At the PBEsol on r²SCAN+rVV10 geometries level, lanthanum substituted on the hafnium site at the 180° domain wall on (010) in ferroelectric Pca2_1 HfO2 (with the tetragonal pattern kept and the polar layers in register, at -1% biaxial strain across the polar axis, charge -1, defect at (0, 0, 0) of the non-polar parent's cell, one defect per 53 Å² of wall, wall moving with oxygen staying in its cation tetrahedron) (remark: not checked against measurements; the wall slides freely from some places; uncorrected for its images' field, which can attract the wall) shows a barrier for the wall to step through the defect (easier direction) of 0.007 eV, a barrier for the wall to step through the defect (harder direction) of 0.526 eV, a highest overall climb for the wall to pass the defect (easier direction) of 0.457 eV and a highest overall climb for the wall to pass the defect (harder direction) of 0.722 eV.
According to PBEsol on r²SCAN+rVV10 geometries, an oxygen vacancy point defect sitting on the 180° wall between polar domains, wall plane (21-30), in ZnO with the wurtzite (B4) structure (IDB* inversion domain boundary, kinks every 2½ unit cells, wall step by motion of these kinks, defect charge +2, 1 defect per 89 Å² of wall) (remark: not checked against measurements; uncorrected for its images' field, which can attract the wall) has a barrier for the wall to step through the defect (easier direction) of 0.165 eV, a barrier for the wall to step through the defect (harder direction) of 0.168 eV, a highest overall climb for the wall to pass the defect (easier direction) of 0.716 eV and a highest overall climb for the wall to pass the defect (harder direction) of 0.782 eV.
According to LDA on r²SCAN+rVV10 geometries, zirconium substituted on the hafnium site at the 180° domain wall on (010) in ferroelectric Pca2_1 HfO2 (with the tetragonal pattern reversed and the polar layers in register, which is locally Pbca, at +1% biaxial strain across the polar axis, charge 0, defect at (0, 0, 0) of the non-polar parent's cell, one defect per 53 Å² of wall, wall moving with oxygen crossing the cation plane) (remark: not checked against measurements) has a barrier for the wall to step through the defect (easier direction) of 0.856 eV, a barrier for the wall to step through the defect (harder direction) of 0.861 eV, a highest overall climb for the wall to pass the defect (easier direction) of 0.862 eV, a highest overall climb for the wall to pass the defect (harder direction) of 0.864 eV and a barrier for the same area of wall without the defect of 0.855 eV.
At the PBEsol on r²SCAN+rVV10 geometries level, the Fe_Ti–V_O defect complex at the 180° (100) domain wall in tetragonal PbTiO3 (a and b fixed to the SrTiO3 lattice, charge state +1, defect pair at (0.5, 0.5, 0.5) and (0.5, 0.5, 0) in the nonpolar parent cell, wall area 65 Å² per pair, wall kept planar during motion) (remark: not checked against measurements; the defect partly reverses its neighbours; uncorrected for its images' field, which can attract the wall) shows a barrier for the wall to step through the defect (easier direction) of 0.189 eV, a barrier for the wall to step through the defect (harder direction) of 0.191 eV, a highest overall climb for the wall to pass the defect (easier direction) of 0.478 eV and a highest overall climb for the wall to pass the defect (harder direction) of 0.577 eV.
At the r²SCAN+rVV10 level, Si substituting for Hf paired with an O vacancy at the 180° domain wall on (010) in polar orthorhombic (Pca2₁) HfO2 (wall: locally Pbca with tetragonal pattern reversed and polar layers in register, charge: 0, defect positions: (0, 0, 0) and (0.25, -0.25, 0.25) in nonpolar parent cell, site: O (CN 3), wall area per complex: 53 Å², wall motion: O crosses cation plane) (remark: not checked against measurements) shows a barrier for the wall to step through the defect (easier direction) of 0.417 eV, a barrier for the wall to step through the defect (harder direction) of 0.912 eV, a highest overall climb for the wall to pass the defect (easier direction) of 1.618 eV, a highest overall climb for the wall to pass the defect (harder direction) of 1.618 eV and a barrier for the same area of wall without the defect of 0.826 eV.
According to r²SCAN on r²SCAN+rVV10 geometries, a vacancy of N at the 180° domain wall on (21-30) in wurtzite AlN (an IDB* with a kink every 2½ cells, whose step moves those kinks, charge +3, one defect per 123 Å² of wall) (remark: not checked against measurements; uncorrected for its images' field, which can attract the wall) has a barrier for the wall to step through the defect (easier direction) of 0.294 eV, a barrier for the wall to step through the defect (harder direction) of 0.296 eV, a highest overall climb for the wall to pass the defect (easier direction) of 2.020 eV and a highest overall climb for the wall to pass the defect (harder direction) of 2.414 eV.
According to r²SCAN+rVV10, As in place of N at the 180° domain wall on (10-10) in wurtzite AlN (the zigzag inversion boundary IDB*, charge 0, one defect per 185 Å² of wall, wall moving held flat) (remark: not checked against measurements) has a barrier for the wall to step through the defect (easier direction) of 5.898 eV, a barrier for the wall to step through the defect (harder direction) of 5.981 eV, a highest overall climb for the wall to pass the defect (easier direction) of 6.085 eV, a highest overall climb for the wall to pass the defect (harder direction) of 6.110 eV and a barrier for the same area of wall without the defect of 6.034 eV.
According to PBEsol on r²SCAN+rVV10 geometries, Si in place of Al at the 180° domain wall on (10-10) in wurtzite AlN (the zigzag inversion boundary IDB*, at -2% biaxial strain across the polar axis, charge +1, one defect per 92 Å² of wall, wall moving held flat) (remark: not checked against measurements; uncorrected for its images' field, which can attract the wall) has a barrier for the wall to step through the defect (easier direction) of 3.981 eV, a barrier for the wall to step through the defect (harder direction) of 4.104 eV, a highest overall climb for the wall to pass the defect (easier direction) of 3.996 eV and a highest overall climb for the wall to pass the defect (harder direction) of 4.104 eV.
At the PBEsol on r²SCAN+rVV10 geometries level, Sc substituting for Al paired with O substituting for N at the 180° domain wall on (10-10) in wurtzite AlN (zigzag inversion domain boundary (IDB*), charge state q = +1, defect at fractional coordinates (0.333, 0.667, 0) and (0.333, 0.667, 0.5) of the non-polar parent cell, one defect per 93 Å² of wall, planar wall motion) (remark: not checked against measurements; uncorrected for its images' field, which can attract the wall) shows a barrier for the wall to step through the defect (easier direction) of 2.747 eV, a barrier for the wall to step through the defect (harder direction) of 3.218 eV, a highest overall climb for the wall to pass the defect (easier direction) of 3.113 eV and a highest overall climb for the wall to pass the defect (harder direction) of 3.285 eV.
According to r²SCAN+rVV10, a vacancy of O at the 180° domain wall on (110) in polar orthorhombic (Pca21) Hf0.5Zr0.5O2 (with the tetragonal pattern reversed and the polar layers in register, cations ordered in planes that alternate along c, charge +2, defect at (0.25, 0.75, 0.25) of the non-polar parent's cell, 3-fold O site, one defect per 74 Å² of wall, wall moving with oxygen crossing the cation plane) (remark: not checked against measurements; depends on the cell's width; a lower path may be missing; uncorrected for its images' field, which can attract the wall) has a barrier for the wall to step through the defect (easier direction) of 0.251 eV, a barrier for the wall to step through the defect (harder direction) of 1.127 eV, a highest overall climb for the wall to pass the defect (easier direction) of 1.064 eV and a highest overall climb for the wall to pass the defect (harder direction) of 1.127 eV.
At the r²SCAN+rVV10 level, tantalum substituted on the hafnium site at the 180° domain wall on (010) in ferroelectric Pca2_1 Hf0.5Zr0.5O2 (for a defect in the +1 charge state at (0, 0, 0) of the nonpolar parent cell, one per 53 Å² of wall, cation layers alternating along c, tetragonal distortion inverted, polar layers in registry, Pbca-like wall advancing as O moves through the cation plane) (remark: not checked against measurements; uncorrected for its images' field, which can attract the wall) shows a barrier for the wall to step through the defect (easier direction) of 0.838 eV, a barrier for the wall to step through the defect (harder direction) of 0.844 eV, a highest overall climb for the wall to pass the defect (easier direction) of 0.874 eV and a highest overall climb for the wall to pass the defect (harder direction) of 0.875 eV.
According to PBEsol on r²SCAN+rVV10 geometries, silicon substituted on the hafnium site at the 180° domain wall on (010) in ferroelectric Pca2_1 Hf0.5Zr0.5O2 (with the tetragonal pattern kept and the polar layers in register, cations ordered in planes that alternate along c, at -2% biaxial strain across the polar axis, charge 0, defect at (0, 0, 0) of the non-polar parent's cell, one defect per 53 Å² of wall, wall moving with oxygen staying in its cation tetrahedron) (remark: not checked against measurements; the wall slides freely from some places; corrected for a drift in the clean cell's energy) has a barrier for the wall to step through the defect (easier direction) of 0.115 eV, a barrier for the wall to step through the defect (harder direction) of 0.402 eV, a highest overall climb for the wall to pass the defect (easier direction) of 0.804 eV and a highest overall climb for the wall to pass the defect (harder direction) of 0.809 eV.
According to PBEsol on r²SCAN+rVV10 geometries, nitrogen substituted on the oxygen site at the 180° domain wall on (110) in ferroelectric Pca2_1 Hf0.5Zr0.5O2 (with the tetragonal pattern reversed and the polar layers in register, cations ordered in planes that alternate along c, charge -1, defect at (0.25, 0.75, 0.25) of the non-polar parent's cell, 3-fold O site, one defect per 74 Å² of wall, wall moving with oxygen crossing the cation plane) (remark: not checked against measurements; depends on the cell's width; uncorrected for its images' field, which can attract the wall) has a barrier for the wall to step through the defect (easier direction) of 0.233 eV, a barrier for the wall to step through the defect (harder direction) of 0.326 eV, a highest overall climb for the wall to pass the defect (easier direction) of 0.346 eV and a highest overall climb for the wall to pass the defect (harder direction) of 0.346 eV.
At the PBEsol on r²SCAN+rVV10 geometries level, H_N substitutional defect at the 180° DW on (11-20) in wz-AlN (armchair domain wall, defect charge +2, wall area per defect 107 Å², moving as a flat plane) (remark: not checked against measurements; uncorrected for its images' field, which can attract the wall) shows a barrier for the wall to step through the defect (easier direction) of 1.561 eV, a barrier for the wall to step through the defect (harder direction) of 1.561 eV, a highest overall climb for the wall to pass the defect (easier direction) of 2.261 eV and a highest overall climb for the wall to pass the defect (harder direction) of 2.263 eV.
At the PBEsol on r²SCAN+rVV10 geometries level, Lu_Ga substitutional defect at the 180° DW on (21-30) in wz-GaN (IDB* inversion domain boundary, kinks every 2½ unit cells, wall step by motion of these kinks, defect charge 0, 1 defect per 87 Å² of wall) (remark: not checked against measurements) shows a barrier for the wall to step through the defect (easier direction) of 0.857 eV, a barrier for the wall to step through the defect (harder direction) of 0.867 eV, a highest overall climb for the wall to pass the defect (easier direction) of 1.192 eV, a highest overall climb for the wall to pass the defect (harder direction) of 1.252 eV and a barrier for the same area of wall without the defect of 1.095 eV.
At the PBEsol on r²SCAN+rVV10 geometries level, scandium substituted on the hafnium site at the 180° domain wall on (010) in ferroelectric Pca2_1 HfO2 (locally Pbca boundary, tetragonal motif reversed, polar layers not offset, defect with charge -1 at (0, 0, 0) in the paraelectric parent cell, 53 Å² of boundary per defect, boundary motion via O ions crossing the metal-atom plane) (remark: not checked against measurements; uncorrected for its images' field, which can attract the wall) shows a barrier for the wall to step through the defect (easier direction) of 0.877 eV, a barrier for the wall to step through the defect (harder direction) of 0.883 eV, a highest overall climb for the wall to pass the defect (easier direction) of 0.877 eV and a highest overall climb for the wall to pass the defect (harder direction) of 0.883 eV.
At the LDA on r²SCAN+rVV10 geometries level, C in place of N at the 180° domain wall on (21-30) in wurtzite AlN (an IDB* with a kink every 2½ cells, whose step moves those kinks, charge -1, one defect per 82 Å² of wall) (remark: not checked against measurements; uncorrected for its images' field, which can attract the wall) shows a barrier for the wall to step through the defect (easier direction) of 0.825 eV, a barrier for the wall to step through the defect (harder direction) of 0.825 eV, a highest overall climb for the wall to pass the defect (easier direction) of 1.039 eV and a highest overall climb for the wall to pass the defect (harder direction) of 1.049 eV.
At the LDA on r²SCAN+rVV10 geometries level, O_N substitutional defect at the 180° DW on (21-30) in wz-AlN (kinked IDB* (one kink per 2½ cells) advancing by kink motion, +2% biaxial strain in the plane normal to the polar axis, defect charge +1, wall area per defect 82 Å²) (remark: not checked against measurements; uncorrected for its images' field, which can attract the wall) shows a barrier for the wall to step through the defect (easier direction) of 0.625 eV, a barrier for the wall to step through the defect (harder direction) of 0.625 eV, a highest overall climb for the wall to pass the defect (easier direction) of 0.897 eV and a highest overall climb for the wall to pass the defect (harder direction) of 0.945 eV.
According to r²SCAN+rVV10, Mg_Ga substitutional defect at the 180° DW on (10-10) in wz-GaN (IDB* (zigzag) domain wall, total defect charge q = -1, one per 99 Å² of wall area, no bowing or kinks during wall motion) (remark: not checked against measurements; uncorrected for its images' field, which can attract the wall) has a barrier for the wall to step through the defect (easier direction) of 3.376 eV, a barrier for the wall to step through the defect (harder direction) of 3.570 eV, a highest overall climb for the wall to pass the defect (easier direction) of 3.561 eV and a highest overall climb for the wall to pass the defect (harder direction) of 3.570 eV.
At the r²SCAN+rVV10 level, a vacancy of O at the 180° domain wall on (010) in polar orthorhombic (Pca21) HfO2 (with the tetragonal pattern kept and the polar layers in register, charge 0, defect at (0.25, 0.25, 0.25) of the non-polar parent's cell, 4-fold O site, one defect per 53 Å² of wall, wall moving with oxygen staying in its cation tetrahedron) (remark: not checked against measurements) shows a barrier for the wall to step through the defect (easier direction) of 0.229 eV, a barrier for the wall to step through the defect (harder direction) of 0.306 eV, a highest overall climb for the wall to pass the defect (easier direction) of 0.318 eV, a highest overall climb for the wall to pass the defect (harder direction) of 0.319 eV and a barrier for the same area of wall without the defect of 0.264 eV.
According to LDA on r²SCAN+rVV10 geometries, Sc in place of Al paired with a vacancy of N at the 180° domain wall on (10-10) in wurtzite AlN (the zigzag inversion boundary IDB*, charge +1, defect at (0.333, 0.667, 0) and (0.667, 0.333, 0) of the non-polar parent's cell, one defect per 93 Å² of wall, wall moving held flat) (remark: not checked against measurements; uncorrected for its images' field, which can attract the wall) has a barrier for the wall to step through the defect (easier direction) of 2.190 eV, a barrier for the wall to step through the defect (harder direction) of 2.270 eV, a highest overall climb for the wall to pass the defect (easier direction) of 3.234 eV and a highest overall climb for the wall to pass the defect (harder direction) of 3.254 eV.
According to r²SCAN on r²SCAN+rVV10 geometries, Ge_Al substitutional defect at the 180° DW on (10-10) in wz-AlN (IDB* (zigzag) domain wall, total defect charge q = +1, one per 185 Å² of wall area, no bowing or kinks during wall motion) (remark: not checked against measurements; uncorrected for its images' field, which can attract the wall) has a barrier for the wall to step through the defect (easier direction) of 6.033 eV, a barrier for the wall to step through the defect (harder direction) of 6.163 eV, a highest overall climb for the wall to pass the defect (easier direction) of 6.150 eV and a highest overall climb for the wall to pass the defect (harder direction) of 6.167 eV.
According to LDA on r²SCAN+rVV10 geometries, Hf_Ga substitutional defect at the 180° DW on (10-10) in wz-GaN (IDB* (zigzag) domain wall, total defect charge q = +1, one per 99 Å² of wall area, no bowing or kinks during wall motion) (remark: not checked against measurements; uncorrected for its images' field, which can attract the wall) has a barrier for the wall to step through the defect (easier direction) of 3.022 eV, a barrier for the wall to step through the defect (harder direction) of 3.037 eV, a highest overall climb for the wall to pass the defect (easier direction) of 3.540 eV and a highest overall climb for the wall to pass the defect (harder direction) of 3.579 eV.
According to r²SCAN on r²SCAN+rVV10 geometries, Y_Al substitutional defect at the 180° DW on (10-10) in wz-AlN (zigzag IDB* kept flat while moving past a defect of charge 0, one per 92 Å² of wall, crystal biaxially strained by -2% in the basal plane) (remark: not checked against measurements) has a barrier for the wall to step through the defect (easier direction) of 4.095 eV, a barrier for the wall to step through the defect (harder direction) of 4.129 eV, a highest overall climb for the wall to pass the defect (easier direction) of 4.219 eV, a highest overall climb for the wall to pass the defect (harder direction) of 4.269 eV and a barrier for the same area of wall without the defect of 3.798 eV.
According to HSE06 on r²SCAN+rVV10 geometries, a vacancy of Ga paired with O in place of N at the 180° domain wall on (10-10) in wurtzite GaN (the zigzag inversion boundary IDB*, charge -2, defect at (0.333, 0.667, 0) and (0.333, 0.667, -0.5) of the non-polar parent's cell, one defect per 99 Å² of wall, wall moving held flat) (remark: not checked against measurements; the defect partly reverses its neighbours; uncorrected for its images' field, which can attract the wall) has a barrier for the wall to step through the defect (easier direction) of 2.113 eV, a barrier for the wall to step through the defect (harder direction) of 2.691 eV, a highest overall climb for the wall to pass the defect (easier direction) of 3.724 eV and a highest overall climb for the wall to pass the defect (harder direction) of 4.719 eV.
According to HSE06 on r²SCAN+rVV10 geometries, N in place of O at the 180° domain wall on (11-20) in R3c LiNbO3 (the Y wall, charge -1, defect at (0.625, 0.875, 0.25) of the non-polar parent's rhombohedral cell, one defect per 82 Å² of wall) (remark: not checked against measurements; uncorrected for its images' field, which can attract the wall) has a barrier for the wall to step through the defect (easier direction) of 0.101 eV, a barrier for the wall to step through the defect (harder direction) of 0.222 eV, a highest overall climb for the wall to pass the defect (easier direction) of 0.219 eV and a highest overall climb for the wall to pass the defect (harder direction) of 0.253 eV.
According to r²SCAN+rVV10, a substitutional Hf atom occupying the Nb site at the (11-20) wall between 180° domains in R3c LiNbO3 (wall of Y type, charge -1, defect at (0, 0, 0) in the non-polar parent phase's rhombohedral cell, coverage of one defect per 82 Å² of wall) (remark: not checked against measurements; uncorrected for its images' field, which can attract the wall) has a barrier for the wall to step through the defect (easier direction) of 0.153 eV, a barrier for the wall to step through the defect (harder direction) of 0.153 eV, a highest overall climb for the wall to pass the defect (easier direction) of 0.304 eV and a highest overall climb for the wall to pass the defect (harder direction) of 0.305 eV.
According to r²SCAN+rVV10, C in place of Hf at the 180° domain wall on (010) in polar orthorhombic (Pca21) Hf0.5Zr0.5O2 (with the tetragonal pattern reversed and the polar layers in register, which is locally Pbca, cations ordered in planes that alternate along c, charge 0, defect at (0, 0, 0) of the non-polar parent's cell, one defect per 53 Å² of wall, wall moving with oxygen crossing the cation plane) (remark: not checked against measurements) has a barrier for the wall to step through the defect (easier direction) of 2.699 eV, a barrier for the wall to step through the defect (harder direction) of 2.718 eV, a highest overall climb for the wall to pass the defect (easier direction) of 2.763 eV, a highest overall climb for the wall to pass the defect (harder direction) of 2.768 eV and a barrier for the same area of wall without the defect of 0.743 eV.
According to r²SCAN on r²SCAN+rVV10 geometries, Ta dopant on the Ti sublattice at the (100)-plane 180° domain wall in tetragonal PbTiO3 (epitaxially strained to SrTiO3 (a and b fixed), charge state q = +1, defect at fractional coordinates (0.5, 0.5, 0.5) of the non-polar parent cell, one defect per 65 Å² of wall, planar wall motion) (remark: not checked against measurements; uncorrected for its images' field, which can attract the wall) has a barrier for the wall to step through the defect (easier direction) of 0.286 eV, a barrier for the wall to step through the defect (harder direction) of 0.287 eV, a highest overall climb for the wall to pass the defect (easier direction) of 0.374 eV and a highest overall climb for the wall to pass the defect (harder direction) of 0.375 eV.
At the r²SCAN on r²SCAN+rVV10 geometries level, Ba in place of Al at the 180° domain wall on (10-10) in wurtzite AlN (the zigzag inversion boundary IDB*, charge -1, one defect per 93 Å² of wall, wall moving held flat) (remark: not checked against measurements; uncorrected for its images' field, which can attract the wall) shows a barrier for the wall to step through the defect (easier direction) of 3.942 eV, a barrier for the wall to step through the defect (harder direction) of 4.032 eV, a highest overall climb for the wall to pass the defect (easier direction) of 4.197 eV and a highest overall climb for the wall to pass the defect (harder direction) of 4.316 eV.
According to HSE06 on r²SCAN+rVV10 geometries, Ti in place of Hf at the 180° domain wall on (010) in polar orthorhombic (Pca21) Hf0.5Zr0.5O2 (with the tetragonal pattern reversed and the polar layers in register, which is locally Pbca, cations ordered in planes that alternate along c, charge 0, defect at (0, 0, 0) of the non-polar parent's cell, one defect per 53 Å² of wall, wall moving with oxygen crossing the cation plane) (remark: not checked against measurements) has a barrier for the wall to step through the defect (easier direction) of 0.742 eV, a barrier for the wall to step through the defect (harder direction) of 0.757 eV, a highest overall climb for the wall to pass the defect (easier direction) of 0.905 eV, a highest overall climb for the wall to pass the defect (harder direction) of 0.905 eV and a barrier for the same area of wall without the defect of 0.849 eV.
According to r²SCAN on r²SCAN+rVV10 geometries, scandium replacing gallium paired with a vacancy of nitrogen at the 180-degree domain wall on (10-10) in wurtzite GaN (zigzag inversion domain boundary (IDB*), charge state q = +1, defect at fractional coordinates (0.333, 0.667, 0) and (0.333, 0.667, -0.5) of the non-polar parent cell, one defect per 99 Å² of wall, planar wall motion) (remark: not checked against measurements; uncorrected for its images' field, which can attract the wall) has a barrier for the wall to step through the defect (easier direction) of 3.071 eV, a barrier for the wall to step through the defect (harder direction) of 3.437 eV, a highest overall climb for the wall to pass the defect (easier direction) of 3.827 eV and a highest overall climb for the wall to pass the defect (harder direction) of 3.864 eV.